DFT results

At the BEEF-vdW level, Cu6Zn5Al [C2/m] shows a density of states within about 0.4 eV of the Fermi level of 0.226 states/eV per atom.

According to GGA-PBEsol, a (100)-cut slab of Y$_4$Ru$_3$Ni (around 7 Å thick, {110} surface in the parent cubic setting) has a density of states within about 0.2 eV of the Fermi level of 1.053 states/eV per atom.